{"formula": "rutile O2Sn", "sg": "P42/mnm", "case": "tin-site vanadium, charge 0, spin 1/2, about D2h symmetry, nucleus: Sn with 6 O at 2.05 to 2.08 Å, 3.17 Å from the atom with the most spin, mean of 2 alike", "xc": "HSE", "remark": "the isotropic part lacks core polarization", "¹¹⁹Sn isotropic hyperfine parameter [MHz]": -438, "¹¹⁹Sn dipolar hyperfine coupling T (A∥ = a_iso + 2T) [MHz]": -7.56}